Calculated properties

gas-phase dissociative ionization e⁻ + BiPh → Bi⁺ + Ph + 2 e⁻ by PBE0-D3(BJ)//ωB97X-D3(BJ) (remark: not checked against measurements; an atom's spin-orbit lowering may be too small) => thermochemical threshold energy at 0 K 9.65 eV
gas-phase ion-pair formation e⁻ + In(CH2tBu)Cl2 → InCl2⁻ + CH2tBu⁺ (rearranged) + e⁻ by B2GP-PLYP-D3(BJ)//ωB97X-D3(BJ) (remark: not checked against measurements) => thermochemical threshold energy at 0 K 5.77 eV
gas-phase dissociative ionization e⁻ + BHEt2 → BHEt + C2H5⁺ + 2 e⁻ by B2GP-PLYP-D3(BJ)//ωB97X-D3(BJ) (remark: not checked against measurements) => thermochemical threshold energy at 0 K 12.27 eV
gas-phase ion-pair formation e⁻ + tBuCl → CH3CCl(CH2)CH3⁺ (rearranged) + H⁻ + e⁻, parent molecule: tert-butyl chloride by PBE0-D3(BJ)//ωB97X-D3(BJ) (remark: not checked against measurements) => thermochemical threshold energy at 0 K 10.51 eV
Cl⁻ + ScFCl⁺ ion-pair channel of gas-phase ScFCl₂ under electron impact by r²SCAN-D4//ωB97X-D3(BJ) (remark: not checked against measurements) => thermochemical threshold energy at 0 K 8.65 eV
gas-phase dissociative electron attachment e⁻ + Hf(NMe2)3(OiPr) → Hf(NMe2)3⁻ + OiPr by ωB97M-V//ωB97X-D3(BJ) (remark: not checked against measurements) => thermochemical threshold energy at 0 K 5.31 eV
gas-phase dissociative ionization e⁻ + B(allyl)Me2 → B(allyl)Me + CH3⁺ + 2 e⁻ by B2GP-PLYP-D3(BJ)//ωB97X-D3(BJ) (remark: not checked against measurements) => thermochemical threshold energy at 0 K 13.44 eV
dissociative attachment process e + FeI₃ → I⁻ + FeI₂ in the gas phase by B2GP-PLYP-D3(BJ)//ωB97X-D3(BJ) (remark: not checked against measurements) => thermochemical threshold energy at 0 K -1.70 eV
gas-phase reaction e + BeI → I⁺ + Be + 2e by CCSD(T)//ωB97X-D3(BJ) (remark: not checked against measurements) => thermochemical threshold energy at 0 K 12.42 eV
the gas-phase dissociative ionization e⁻ + SiFClI → SiFI⁺ + Cl + 2 e⁻ by B2GP-PLYP-D3(BJ)//ωB97X-D3(BJ) (remark: not checked against measurements) => thermochemical threshold energy at 0 K 12.18 eV
process e⁻ + HOCO → CO + OH⁻ (dissociative attachment, gas phase), parent molecule: hydroxyformyl radical by B2GP-PLYP-D3(BJ)//ωB97X-D3(BJ) (remark: not checked against measurements) => thermochemical threshold energy at 0 K -0.67 eV
gas-phase EI fragmentation pathway CH₃CCl₃ + e⁻ → CCl₃CH₂ + H⁺ + 2e⁻, parent molecule: 1,1,1-trichloroethane by PBE0-D3(BJ)//ωB97X-D3(BJ) => thermochemical threshold energy at 0 K 17.86 eV
the gas-phase dissociative ionization e⁻ + AuMe3(PMe3) → AuMe3⁺ + PMe3 + 2 e⁻ by PBE0-D3(BJ)//ωB97X-D3(BJ) (remark: not checked against measurements) => thermochemical threshold energy at 0 K 9.91 eV
the gas-phase dissociative ionization e⁻ + Hhfac → hfac + H⁺ + 2 e⁻, parent molecule: hexafluoroacetylacetone (enol), hfac: the neutral radical of the hexafluoroacetylacetonato ligand by ωB97M-V//ωB97X-D3(BJ) => thermochemical threshold energy at 0 K 17.64 eV
the gas-phase ion-pair formation e⁻ + HfF4(AsH3) → HfF3(AsH3)⁺ + F⁻ + e⁻ by B2GP-PLYP-D3(BJ)//ωB97X-D3(BJ) (remark: not checked against measurements) => thermochemical threshold energy at 0 K 9.69 eV
the gas-phase ion-pair formation e⁻ + CH3C≡CH → CH2C≡CH⁺ + H⁻ + e⁻, parent molecule: propyne by CCSD(T)//ωB97X-D3(BJ) (remark: not checked against measurements) => thermochemical threshold energy at 0 K 11.83 eV
dissociative electron ionisation of an isolated ScOF molecule into ScF⁺, atomic oxygen and 2 outgoing electrons by B2GP-PLYP-D3(BJ)//ωB97X-D3(BJ) (remark: not checked against measurements) => thermochemical threshold energy at 0 K 13.33 eV
the gas-phase ion-pair formation e⁻ + RhFCl2 → RhFCl⁺ + Cl⁻ + e⁻ by r²SCAN-D4//ωB97X-D3(BJ) (remark: not checked against measurements; a ground state's spin is unsure) => thermochemical threshold energy at 0 K 9.25 eV
gas-phase dissociative ionization e⁻ + SiCl3(OiPr) → SiCl3⁺ + OiPr + 2 e⁻ by B2GP-PLYP-D3(BJ)//ωB97X-D3(BJ) (remark: not checked against measurements) => thermochemical threshold energy at 0 K 12.97 eV
the gas-phase dissociative electron attachment e⁻ + CH2 → CH + H⁻ by B2GP-PLYP-D3(BJ)//ωB97X-D3(BJ) (remark: not checked against measurements) => thermochemical threshold energy at 0 K 3.81 eV
dissociative attachment process e + RuI₂(CO)₃ → I⁻ + RuI(CO)₃ in the gas phase by PBE0-D3(BJ)//ωB97X-D3(BJ) (remark: not checked against measurements) => thermochemical threshold energy at 0 K -0.95 eV
gas-phase dissociative electron attachment e⁻ + TeH(NHMe) → TeH⁻ + NHMe by PBE0-D3(BJ)//ωB97X-D3(BJ) (remark: not checked against measurements) => thermochemical threshold energy at 0 K -0.16 eV
the gas-phase dissociative ionization e⁻ + SiH2(OH) → SiH2⁺ + OH + 2 e⁻ by B2GP-PLYP-D3(BJ)//ωB97X-D3(BJ) (remark: not checked against measurements) => thermochemical threshold energy at 0 K 13.20 eV
dissociative attachment process e + SiS₂ → S⁻ + SiS in the gas phase by B2GP-PLYP-D3(BJ)//ωB97X-D3(BJ) (remark: not checked against measurements) => thermochemical threshold energy at 0 K 1.41 eV
gas-phase dissociative ionization e⁻ + CoCl(tmeda) → CoCl⁺ + tmeda + 2 e⁻, tmeda: tetramethylethylenediamine by B2GP-PLYP-D3(BJ)//ωB97X-D3(BJ) (remark: not checked against measurements) => thermochemical threshold energy at 0 K 11.26 eV
gas-phase EI fragmentation pathway MoFCl₅ + e⁻ → MoCl₅ + F⁺ + 2e⁻ by B2GP-PLYP-D3(BJ)//ωB97X-D3(BJ) (remark: not checked against measurements) => thermochemical threshold energy at 0 K 20.36 eV
reaction MoO₂(OH)(g) + e⁻ → MoO₂⁺(g) + OH(g) + 2e⁻ by ωB97M-V//ωB97X-D3(BJ) (remark: not checked against measurements) => thermochemical threshold energy at 0 K 13.48 eV
gas-phase dissociative electron attachment e⁻ + WCpH2 → WH2 + Cp⁻ by r²SCAN-D4//ωB97X-D3(BJ) (remark: not checked against measurements; a ground state's spin is unsure) => thermochemical threshold energy at 0 K 2.33 eV
the gas-phase dissociative electron attachment e⁻ + AgCl(N2) → AgCl⁻ + N2 by B2GP-PLYP-D3(BJ)//ωB97X-D3(BJ) (remark: not checked against measurements) => thermochemical threshold energy at 0 K -0.96 eV
the gas-phase ion-pair formation e⁻ + NiHI → NiH⁺ + I⁻ + e⁻ by ωB97M-V//ωB97X-D3(BJ) (remark: not checked against measurements) => thermochemical threshold energy at 0 K 7.76 eV
dissociative attachment (e + RuCl → Ru + Cl⁻, gas phase) by r²SCAN-D4//ωB97X-D3(BJ) (remark: not checked against measurements; includes a large, rough spin-orbit shift; an atom's spin-orbit lowering may be too small) => thermochemical threshold energy at 0 K 0.19 eV
dissociative attachment process e + SiFClBr₂ → Cl⁻ + SiFBr₂ in the gas phase by CCSD(T)//ωB97X-D3(BJ) (remark: not checked against measurements) => thermochemical threshold energy at 0 K 1.17 eV